| compound | case | theory | remark | result |
|---|---|---|---|---|
| isolated neutral Si–Mo atom pair | lowest potential curve found, separated-atom asymptote set to zero | scalar-relativistic LDA | not checked against measurements | interaction energy at a separation of 0.5 Å 1121.7 eV; interaction energy at a separation of 0.6 Å 632.5 eV; interaction energy at a separation of 0.7 Å 387.2 eV; interaction energy at a separation of 0.8 Å 247.5 eV; interaction energy at a separation of 0.9 Å 159.2 eV; interaction energy at a separation of 1 Å 101.1 eV |
| an isolated pair of neutral Mn and Kr atoms | lowest electronic state found, relative to the separate atoms | scalar-relativistic ωB97M-V | not checked against measurements | interaction energy at a separation of 3.25 Å 0.122 eV; interaction energy at a separation of 3.5 Å 0.047 eV; interaction energy at a separation of 3.75 Å 0.010 eV |
| isolated neutral Co–Rh atom pair | lowest potential curve found, separated-atom asymptote set to zero | scalar-relativistic PBE0 | not checked against measurements | interaction energy at a separation of 1.3 Å 23.31 eV; interaction energy at a separation of 1.4 Å 13.28 eV; interaction energy at a separation of 1.5 Å 7.226 eV; interaction energy at a separation of 1.6 Å 3.583 eV; interaction energy at a separation of 1.8 Å -0.448 eV; interaction energy at a separation of 2 Å -1.560 eV |
| isolated neutral Ni–Sn atom pair | lowest potential curve found, separated-atom asymptote set to zero | scalar-relativistic CCSD(T) | not checked against measurements | interaction energy at a separation of 0.8 Å 395.8 eV; interaction energy at a separation of 0.9 Å 249.6 eV; interaction energy at a separation of 1 Å 158.3 eV; interaction energy at a separation of 1.1 Å 98.76 eV; interaction energy at a separation of 1.2 Å 61.25 eV; interaction energy at a separation of 1.4 Å 23.80 eV |
| an isolated pair of neutral Cl and Pt atoms | lowest electronic state found, relative to the separate atoms | scalar-relativistic r²SCAN | not checked against measurements | interaction energy at a separation of 0.3 Å 7715.7 eV; interaction energy at a separation of 0.35 Å 5179.1 eV; interaction energy at a separation of 0.4 Å 3587.3 eV; interaction energy at a separation of 0.45 Å 2534.0 eV; interaction energy at a separation of 0.5 Å 1829.6 eV; interaction energy at a separation of 0.6 Å 1018.9 eV |
| an isolated pair of neutral Ca and Co atoms | lowest electronic state found, relative to the separate atoms | scalar-relativistic ωB97M-V | not checked against measurements | interaction energy at a separation of 1.8 Å 1.445 eV; interaction energy at a separation of 2 Å 0.791 eV |
| an isolated pair of neutral Zr and I atoms | lowest electronic state found, relative to the separate atoms | scalar-relativistic Hartree-Fock | not checked against measurements | interaction energy at a separation of 2.4 Å -1.747 eV |
| an isolated pair of neutral Fe and Pb atoms | lowest electronic state found, relative to the separate atoms | scalar-relativistic LDA | not checked against measurements; lacks spin-orbit coupling, which matters here | interaction energy at a separation of 1.6 Å 11.12 eV; interaction energy at a separation of 1.8 Å 2.500 eV; interaction energy at a separation of 2 Å -1.368 eV; interaction energy at a separation of 2.2 Å -2.772 eV; interaction energy at a separation of 2.4 Å -3.093 eV |